Calculated properties

* hexagonal Ni3Hf2Si [P63/mmc]: r2SCAN meta-GGA (remark: +1.33 eV and +0.94 eV on other faces) adsorption energy of COOH less that of HCOO by r2SCAN 1.196 eV